formula & system & functional & remark & result \\
\hline
a-InGaZnO$_{4}$ (low density, 5.24 g/cc) & O atom (bonded to 2 In, 1 Ga and 1 Zn at 1.87 to 2.39 Å), non-defective cell, melt-quench realization 6 & DFT-r2SCAN & such values missed their lab check; a learned potential made the glass & ¹⁷O quadrupole coupling constant (C_Q) -3.69 MHz; asymmetry parameter η of the electric field gradient tensor 0.53 \\
gallium zinc oxide (amorphous, 2 Ga per 1 Zn) & O atom (bonded to 2 Ga and 1 Zn at 1.84 to 1.99 Å), non-defective cell, melt-quench realization 1 & HSE06 on r²SCAN geometries & such values missed their lab check; a learned potential made the glass & ¹⁷O quadrupole coupling constant (C_Q) 5.68 MHz \\
amorphous In-Ga-Zn-O (In:Ga:Zn = 1:1:4) & O atom (neighbours Ga at 1.89 Å (which has 4 O), Zn at 1.96 Å (4 O), Zn at 2.04 Å (4 O), Zn at 2.09 Å (5 O); 2.46 Å from the defect) at an O vacancy (charge +2; the missing O was bonded to 1 In and 3 Zn; nearest metals Zn at 2.0 Å, Zn at 2.3 Å, In at 2.4 Å, Zn at 2.6 Å and Zn at 3.3 Å) & LAK on r²SCAN geometries & such values missed their lab check; a learned potential made the glass; the sign means little, as η is near 1 & ¹⁷O quadrupole coupling constant (C_Q) -2.81 MHz; asymmetry parameter η of the electric field gradient tensor 0.91 \\
amorphous In-Ga-Zn oxide (In:Ga:Zn = 2:1:1) & O atom (bonded to 1 In, 1 Ga and 1 Zn; 3.59 Å from the defect) at an O vacancy holding two H (charge +2; as one H on metal and a hydroxyl; the missing O was bonded to 4 In; nearest metals In at 2.0 Å, In at 2.3 Å, In at 2.4 Å, In at 2.7 Å and In at 3.6 Å) & DFT-r2SCAN & such values missed their lab check; a learned potential made the glass & ¹⁷O quadrupole coupling constant (C_Q) 5.56 MHz; asymmetry parameter η of the electric field gradient tensor 0.47 \\